DFT results

wurtzite GaN (P63mc), Tc on Ga's site, charge +1, spin 1/2, about Cs symmetry, nucleus: Ga with 4 N at 1.92 to 2.01 Å, 3.12 Å from the atom with the most spin by DD-PBE0 on HSE06 geometries (remark: the isotropic part lacks core polarization) => isotropic ⁶⁹Ga hyperfine coupling a 86.8 MHz, axial ⁶⁹Ga hyperfine coupling b (A∥ = a + 2b) 6.55 MHz